First-principles data

When InGa3Al3Sb7 (P1) is calculated with r2SCAN meta-GGA, the a-axis lattice constant is 4.394 Å, the b-axis lattice constant is 6.201 Å and the lattice constant c is 15.85 Å.

We ran r2SCAN meta-GGA on As replacing Si (site 2 of 10) in GeSi10C (P3m1, No. 156) (substituted fraction x = 1/40) and found that its a-axis lattice constant is 3.755 Å, its lattice constant c is 18.43 Å, its ⟨d_NN⟩ (dopant site, 4-fold coordination) is 2.403 Å and its per-atom volume change ΔV/V_0 is 0.017 %.

When S replacing P (site 2 of 2) in In8N3P2As3 (Pm, No. 6) (substituted fraction x = 1/4) is calculated with r2SCAN meta-GGA, the a-axis lattice constant is 6.894 Å, the b-axis lattice constant is 3.990 Å, the lattice constant c is 13.30 Å, the ⟨d_NN⟩ (dopant site, 4-fold coordination) is 2.639 Å and the per-atom volume change ΔV/V_0 is 0.288 %.

When Fe replacing Pd in A15 PdV3 (12.5% Fe substitution) is calculated with r2SCAN meta-GGA, the a-axis lattice constant is 4.761 Å, the ⟨d_NN⟩ (dopant site, 12-fold coordination) is 2.591 Å and the per-atom volume change ΔV/V_0 is -1.243 %.